Computed values

According to r2SCAN+rVV10//rev-vdW-DF2, WH2 on W(110) (remark: the same calculation in rev-vdW-DF2 missed its lab check) has a formation energy relative to W(s) and H2(g) of -0.29 eV.